{"formula": "gaseous NF2Cl⁻", "case": "doublet, in loosely held pieces, anion of: chlorodifluoroamine", "xc": "ωB97X-D3(BJ)", "shortest nitrogen–fluorine distance [Å]": 1.356, "r(N-Cl) [Å]": 2.985}